DFT results

The (010) surface of SrCu2In5 (C2/m) (7.8 Å film) was studied in r2SCAN+SOC, where its density of states within about 0.2 eV of the Fermi energy equals 0.468 states/eV per atom.
Within r²SCAN, the (100) surface of Ti2PdSi2 (P4/mbm) (6.2 Å film) is found to have a density of states within about 0.2 eV of the Fermi energy of 0.658 states/eV per atom.